DFT results

## MgIrNiGa (F-43m, no. 216), Ca replacing Mg (Ca_Mg), with 25% calcium
PBEsol+DMFT results
largest lasting magnetic moment of any d shell in the paramagnetic regime: 0.092 μB
max. instantaneous d moment: 0.948 μB

## CoAg2Al2(11-20) surface (R3m, no. 160), 4.2 Å thick film
PBEsol+DMFT results
largest lasting magnetic moment of any d shell in the paramagnetic regime: 1.325 μB
max. instantaneous d moment: 1.743 μB
effective mass enhancement: 3.033

## VCo3(0001) surface (P63/mmc, no. 194), 12.0 Å thick film
PBEsol+DMFT results
largest lasting magnetic moment of any d shell in the paramagnetic regime: 0.454 μB
max. instantaneous d moment: 1.919 μB
effective mass enhancement: 1.609

## V3Ga2N (P4132, no. 213), O replacing N (O_N), sublattice concentration 1/4
PBEsol+DMFT results
largest lasting magnetic moment of any d shell in the paramagnetic regime: 0.280 μB
max. instantaneous d moment: 1.867 μB

## ordered Hf0.75Ti0.25Se2 (P-3m1, no. 164)
PBEsol+DMFT results
largest lasting magnetic moment of any d shell in the paramagnetic regime: 0.044 μB
max. instantaneous d moment: 1.444 μB

## InCrO3(001) surface (Pnma, no. 62), 10.3 Å thick film
PBEsol+DMFT results
remark: not the ground state
largest lasting magnetic moment of any d shell in the paramagnetic regime: 2.909 μB
max. instantaneous d moment: 3.046 μB

## MoRu6, (001)-oriented film, ~12 Å thick ({210} of the parent cubic lattice)
PBEsol+DMFT results
largest lasting magnetic moment of any d shell in the paramagnetic regime: 0.300 μB
max. instantaneous d moment: 1.762 μB
effective mass enhancement: 1.253

## Ti2GaC MAX phase (P63/mmc, no. 194)
PBEsol+DMFT results
largest lasting magnetic moment of any d shell in the paramagnetic regime: 0.005 μB
max. instantaneous d moment: 1.549 μB

## hexagonal ditungsten trinitride, Nb replacing W (Nb_W), sublattice concentration 1/16
PBEsol+DMFT results
largest lasting magnetic moment of any d shell in the paramagnetic regime: 0.000 μB
max. instantaneous d moment: 1.553 μB

## GdV4Mn3O12 (Im-3, no. 204)
PBEsol+DMFT results
largest lasting magnetic moment of any d shell in the paramagnetic regime: 3.952 μB
max. instantaneous d moment: 4.017 μB

## Fe3Ir, (100)-oriented film, thickness ≈ 8 Å, indexed as {0001} in the underlying hexagonal cell, Mn substituted for the outermost Fe
PBEsol+DMFT results
largest lasting magnetic moment of any d shell in the paramagnetic regime: 2.415 μB
max. instantaneous d moment: 3.007 μB

## WMo2Ge6(100) surface (Fmmm, no. 69), 4.7 Å thick film
PBEsol+DMFT results
largest lasting magnetic moment of any d shell in the paramagnetic regime: 0.177 μB
max. instantaneous d moment: 1.803 μB
effective mass enhancement: 1.084

## CaCu3Sn4O12 (Im-3, no. 204), neutral O vacancy defect (Vac_O), supercell of 40 atoms
PBEsol+DMFT results
largest lasting magnetic moment of any d shell in the paramagnetic regime: 0.868 μB
max. instantaneous d moment: 0.950 μB

## Cs2MoCl4I2 (I4/mmm)
PBEsol+DMFT results
largest lasting magnetic moment of any d shell in the paramagnetic regime: 1.912 μB
max. instantaneous d moment: 2.325 μB

## MnAl (manganese aluminum) (Pm-3m, no. 221), Zr replacing Mn (Zr_Mn), sublattice concentration 1/16
PBEsol+DMFT results
largest lasting magnetic moment of any d shell in the paramagnetic regime: 2.714 μB
max. instantaneous d moment: 3.054 μB

## HfRhAs, (10-10) film, about 11 Å thick (on the ordered crystal's own axes), with Cr for the outermost Hf
PBEsol+DMFT results
largest lasting magnetic moment of any d shell in the paramagnetic regime: 4.057 μB
max. instantaneous d moment: 4.189 μB